{"compound": "SnMoO4", "space_group": "I41md", "method": "r²SCAN", "⟨q_Bader⟩(Sn) [e]": 2.60, "⟨q_Bader⟩(Mo) [e]": 2.35, "⟨q_Bader⟩(O) [e]": -1.24}
{"compound": "La5Ru3Zn2", "space_group": "I213", "method": "r²SCAN", "⟨q_Bader⟩(La) [e]": 1.08, "⟨q_Bader⟩(Ru) [e]": -1.55, "⟨q_Bader⟩(Zn) [e]": -0.38}